amorphous oxide of Ga and Zn in the atomic ratio 1:2, Ga atom (bonded to 4 O; 3.95 Å from the defect) at an O vacancy holding one H (charge -1; as H on metal; the missing O was bonded to 1 Ga and 3 Zn; nearest metals Zn at 1.3 Å, Ga at 1.7 Å, Zn at 2.0 Å, Zn at 2.1 Å and Zn at 3.2 Å); HSE06 on r2SCAN geometries (remark: such values missed their lab check; a learned potential made the glass; it may ionize in a larger cell; metals trap two of the electrons, and in HSE06 such forms are almost never as stable as charge +1); quadrupole coupling C_Q of ⁷¹Ga: 16.5 MHz
theta-tantalum nitride (space group P-6m2, No. 187), Ta-site Sn adjacent to a vacancy on the Ta sublattice (Sn_{Ta}–V_{Ta}), at the global minimum of its migration energy profile; r²SCAN (remark: a rival form or path lies close; not checked against measurements); lowest principal value of the elastic dipole (positive if it expands the crystal): -7.0 eV; middle principal value of the elastic dipole (positive if it expands the crystal): 7.8 eV; highest principal value of the elastic dipole (positive if it expands the crystal): 7.8 eV
TiSi2(001) (Strukturbericht C54, clean surface), Al atom (in C2H6Al; bonded to 2 C, and to 2 Si and 2 Ti of the surface) of reacted AlHMe2 (split into C2H6Al (on Si and Ti) and H (on Si and Ti)), adsorbate coverage of 0.64 per nm²; RPBE ΔSCF on r2SCAN+rVV10 geometries (remark: its lab check passed, but had no case like this; the thin slab distorts; the surface is metastable, as it has a lower form; its calibration, in a metal, may not carry over; other products may be lower); core-level Al 2p3/2 binding energy (from the Fermi level, calibrated to one measured line): 72.63 eV
Sr/W co-substituted HfO2 (monoclinic, P21/c) with cation fractions of 6.25% and 6.25%, respectively, no applied stress, one SQS realization with cell contents Hf28Sr2W2O64; r2SCAN+rVV10; density: 9.823 g/cm³; effective polar phonon frequency: 326 cm-1
amorphous In-Ga-Zn oxide (In:Ga:Zn = 3:2:1), Zn atom (neighbours O at 1.86, 1.89 and 1.97 Å; nearest metal In at 3.06 Å; 2.17 Å from the defect) at an O vacancy with one H 3.4 Å away (charge 0; as H on metal; the missing O was bonded to 2 In and 2 Ga; the metals nearest to the vacant site are Ga at 1.9 Å, In at 2.0 Å, Zn at 2.2 Å, Ga at 2.9 Å and Zn at 3.7 Å); r²SCAN (remark: a learned potential made the glass; this form is never the stable one in HSE06); net s spin on the atom (in its PAW sphere): 0.007 electrons; net p spin on the atom (in its PAW sphere): 0.009 electrons; net d spin on the atom (in its PAW sphere): 0.005 electrons
clean (100)-oriented tungsten surface, one impact of a neutral 25 eV He atom, θ = 0° from the surface normal, impact parameters b_1 = 1.45 Å and b_2 = 1.70 Å (both top-layer W), T_slab = 0 K, depth = 0 at the topmost host atom, negative above; r2SCAN molecular dynamics (remark: one trajectory, not a mean); gain in potential energy (at 0.4 fs): 0.06 eV; gain in potential energy (at 2.3 fs): 0.22 eV; gain in potential energy (at 4.1 fs): 0.63 eV; gain in potential energy (at 6 fs): 1.62 eV; gain in potential energy (at 8 fs): 4.27 eV; gain in potential energy (at 10.1 fs): 7.33 eV
free-standing HfO2 slab (parent phase: monoclinic P21/c, orientation: (001), cation layers: 6), 2×1, bare, 1 Si for Hf per cell (53 Å²), dopants in the topmost cation layer; r2SCAN+rVV10 (remark: not checked against measurements; includes a lasting rearrangement of the host); mean change on doping in the bond vectors of cation layer 1 (counted from the face near the dopants): 0.54 Å; mean change on doping in the bond vectors of cation layer 2 (counted from the face near the dopants): 0.25 Å; mean change on doping in the bond vectors of cation layer 3 (counted from the face near the dopants): 0.07 Å; mean change on doping in the bond vectors of cation layer 4 (counted from the face near the dopants): 0.03 Å; mean change on doping in the bond vectors of cation layer 5 (counted from the face near the dopants): 0.02 Å; mean change on doping in the bond vectors of cation layer 6 (counted from the face near the dopants): 0.01 Å
bare monoclinic ZrO2(-111), surface Zr atom (bonded to 6 O, and to N of the adsorbate; 1.4 Å below the adsorbate-free surface's top heavy atom) beside intact adsorbed NF3, coverage 0.75 per nm²; r2SCAN+rVV10 (remark: at best metastable, as a reacted form is lower); shortest bond length Zr-O: 2.07 Å; longest bond length Zr-O: 2.16 Å; bond length Zr-N (to the adsorbate): 2.66 Å
wurtzite GaN (space group P63mc), In on Ga's site next to a vacancy of N, in its lowest form at each charge; HSE06 (remark: not checked against measurements); transition level above the valence band top at a hydrostatic volume change of -1.5% (+1/0): 3.071 eV; transition level above the valence band top at a hydrostatic volume change of +1.5% (+1/0): 3.081 eV; transition level above the valence band top at -2% biaxial strain in the (001) plane (+1/0): 2.850 eV; transition level above the valence band top at -1% strain under uniaxial stress along [100] in the most favourable orientation (+1/0): 3.001 eV; transition level above the valence band top at +1% strain under uniaxial stress along [100] in the most favourable orientation (+1/0): 3.085 eV
a-In–Ga–Zn–O with cation ratio In:Ga:Zn = 2:3:1, Ga atom (bonded to 4 O; 3.65 Å from the defect) at interstitial H (charge -1; as H on metal; nearest metals In at 1.9 Å, In at 2.0 Å, Ga at 3.0 Å, Ga at 3.2 Å and In at 3.4 Å); r²SCAN (remark: not checked against measurements; a learned potential made the glass; the structure isn't a minimum in HSE06; usually not the lowest form at this charge; without the cell's charged background, about 0.2 eV higher per unit of positive charge; with the core hole its sign may differ); initial-state Ga 1s binding-energy shift (relative to its element's mean in the defect-free film): -0.48 eV; initial-state Ga 1s binding-energy shift (relative to the same atom without the defect): -0.28 eV
α-cristobalite SiO2(101) with 4.9 single silanols per nm², Sb atom (in C2H6O2Sb; bonded to 2 O, and to O of the surface) of the adsorbed product of the step O-Sb(OEt)2* + H2O → O-Sb(OH)(OEt)* + EtOH (earlier: Sb(OEt)3 binds at O-H and loses OEt as EtOH), coverage 0.61 per nm²; r2SCAN+rVV10 (remark: the product may have lower forms); bond length Sb-O: 1.96 Å; bond length Sb-O (to the surface): 1.93 Å; height above the adsorbate-free surface's top heavy atom: 1.5 Å
a shorted capacitor of polar (Pca21) HfO2 (001) between W(110) electrodes, 8 cation planes thick, bcc W strained to fit the film, abrupt single-domain model, polarization counted from cubic fluorite, with 1/2 O removed and 1/2 N added for each outermost cation at its top interface, polarized away from the top interface; TASK on r2SCAN+rVV10 geometries (remark: the same calculation in HSE06 missed its lab check); electron barrier (interface that the polarization points away from): 2.28 eV; electron barrier (interface that the polarization points toward): 2.86 eV; hole barrier (interface that the polarization points away from): 3.59 eV; hole barrier (interface that the polarization points toward): 3.01 eV
reaction Mo((CH3)3CN)2(N(CH3)2)2* → Mo((CH3)3CN)2(CH3NCH2)(N(CH3)2)* + H* on Si-terminated tetragonal MoSi2(112) precovered with 4.8 CH3 per nm², supercell area of 1.65 nm²; optB88-vdW//rev-vdW-DF2 (remark: the same calculation in rev-vdW-DF2 missed its lab check on clean surfaces' barriers; the barrier may be too high, as the path starts above the reactants' lowest state; the surface itself rearranges; the layer rearranges into a higher form than its reference, and a lower one may exist; it binds differently on the clean surface); energy of the transition state less that on the clean surface, both relative to the gas: 2.79 eV
decomposition of *HCOOH to *HCO and *OH on N(CH3)2-modified Mo(110) (N(CH3)2 coverage 4.5 nm⁻²), supercell area of 1.12 nm²; RPBE//rev-vdW-DF2 (remark: not checked against measurements; the layer rearranges into a higher form than its reference, and a lower one may exist); reaction energy (each species adsorbed separately): -1.09 eV
isolated Ru adatom on Ag(111) under 3% biaxial tensile strain; RPBE (remark: the same calculation in r2SCAN+rVV10 missed its lab check on metal adatoms); adsorption energy from the free atom (negative if bound): -2.007 eV
O vacancy near the amorphous ZrO2/amorphous SiO2 interface, site in the amorphous ZrO2 film, 0.6 Å off interface 2, bonds to 1 silicon and 2 zirconium; r²SCAN (remark: one site in one model; the glass itself may hold the carrier; includes a wider rearrangement of the stack; not converged with the cell's size; the same calculation in HSE06 missed its lab check); transition level above valence band of amorphous ZrO2 (0/-1): 3.93 eV
pristine (010) facet of β-phase Ga2O3, C atom (bonded to 3 H and C; C-C 1.49 Å) of intact adsorbed acetylacetone (enol), adsorbate coverage of 0.73 per nm²; HSE06 ΔSCF on r2SCAN+rVV10 geometries (remark: its lab check passed, but had no case like this; the surface is metastable, as it has a lower form; at best metastable, as a reacted form is lower; a bond of the surface opens); core-level C 1s binding energy (from the vacuum level of the adsorbate-free surface, calibrated to one measured line): 290.89 eV
splitting of surface-bound SiCl4 into adsorbed SiCl3 and one chlorine adatom on the silicon-terminated (10-12) face of NbSi2 precovered with 16.3 fluorine atoms per square nanometer, supercell area of 1.53 nm²; harmonic transition-state theory on RPBE//rev-vdW-DF2 (remark: the layer has a lower arrangement that the search missed; the barrier may be too high, as the path starts above the reactants' lowest state; the surface itself rearranges; counts from the reactant's rearranged layer; the top may be too high, as its layer is in a higher form than the reactant's; may include a further rebuilding of the surface; may be too fast, as any rise to the separated fragments isn't counted); log10 of the reaction probability per collision from the gas (300 °C, if the layer doesn't block it): -45.9
a-In–Ga–Zn–O with cation ratio In:Ga:Zn = 3:1:1, Ga atom (bonded to 4 O; 2.73 Å from the defect) at interstitial H (charge +1; as a hydroxyl; nearest metals In at 2.6 Å, In at 2.6 Å, In at 2.6 Å, Ga at 2.7 Å and In at 2.8 Å); LAK on r2SCAN geometries (remark: such values missed their lab check; a learned potential made the glass; includes a lasting rearrangement of the glass); quadrupole coupling C_Q of ⁷¹Ga: 24.7 MHz
MoC (space group P-6m2), Os migration by the vacancy mechanism, on C's site, paired with a vacancy of C; RPBE on r2SCAN geometries (remark: not checked against measurements; activation energies built on it missed their lab check); migration barrier (within the (001) plane): 2.93 eV; upper bound on the migration barrier (in all three dimensions): 4.17 eV; top of the highest hop in which the guest moves (above the lowest guest-vacancy pair): 2.93 eV
Ir(hfac)(ads) + O(ads) → Ir(ads) + CF3C(O)2CHC(CF3)O(ads) on Ir(100), hfac: hexafluoroacetylacetonate; optB88-vdW//rev-vdW-DF2 (remark: the same calculation in rev-vdW-DF2 missed its lab check; only an estimate, as no saddle converged); activation barrier from the separately adsorbed reactants: 1.29 eV
wurtzite Al0.75Sc0.25N with 2.08% of the anions replaced by As, fully relaxed, one Al36Sc12N47As SQS, uniform switching through the layered hexagonal (P6_3/mmc) structure; PBEsol (remark: not checked against measurements); switching barrier: 126.4 meV per formula unit; energy of the reversed state relative to the start, with the dopants left in place: 14.8 meV per formula unit; spontaneous polarization (half the charge switched along c): 111.9 μC/cm²
intermediate in the aqueous oxidation of the Si-Si bond of Si(OH)3-SiH2CH3 (a cluster model of carbon-doped silicon) by H2O2, 3 further explicit waters, etchant at 1 mol/L, multistep oxidation; at this point: adduct; ωB97M-V/SMD//B3LYP-D4; Si-Si Wiberg bond order (bond to the leaving group): 0.88; intrinsic atomic orbital charge on the central Si: 1.47 e; intrinsic atomic orbital charge on the leaving Si: 0.56 e
N dangling bond backed by two Si in which Se replaces the N, near the interface of Si2N2O on Si(001), a-Si2N2O side of interface 1, d = 0.4 Å; r²SCAN (remark: one site in one model; one charge is only metastable; a nearby site is lower; a lower state of another sort isn't counted; the same calculation in HSE06 missed its lab check); transition level above valence band of Si (+2/+1): -0.35 eV; transition level above valence band of Si (+2/0): -0.36 eV